Computed values

hexagonal GaTi2 [P63/mmc], [11-20] axis strained uniaxially by -1%; DFT (PBEsol); density of states within about 0.2 eV of the Fermi energy 1.143 states/eV per atom; ΔE vs. the undeformed cell 0.643 meV/atom; σ (uniaxial, tension positive) -1.647 GPa
tetragonal AgYTe2 [P-421m], [110] axis strained uniaxially by +2%; DFT (PBEsol); softest optical mode frequency at q = 0 (negative if unstable) 41.04 1/cm
hexagonal SiC (carborundum) [P-6m2]; MACE-MPA-0 (machine-learned potential); Voigt–Reuss–Hill shear modulus 116.0 GPa; VRH-averaged elastic modulus E 273.4 GPa; c11 348.5 GPa; c12 116.3 GPa; c13 -17.29 GPa; c33 417.9 GPa; vs measured: SiC (phase not stated): shear modulus 179 GPa (ceramic, armour-grade tile, density 3.152 g/cm3, ultrasonic); SiC (α, P63mc): Young's modulus 430 GPa (polycrystal, dynamic resonance)
tetragonal ZrHfN2 [P4/mmm]; DFT (PBE); volume 11.9 Å³/atom
Ru2Co3Au3 [P4mm]; MACE-MPA-0 (machine-learned potential); enthalpy of formation 0.31 eV atom⁻¹
hexagonal AlLuSc2O6 [P-6m2], under 3 GPa pressure; r2SCAN meta-GGA; hole conductivity effective mass (directional harmonic mean) 1.380 m₀
trigonal NbGeCSi [P3m1]; rev-vdW-DF2; calculated band gap 0.00 eV
rhombohedral MnMgPCl [R3m]; r2SCAN meta-GGA (remark: not the ground state); net spin moment 1.22 Bohr magnetons per atom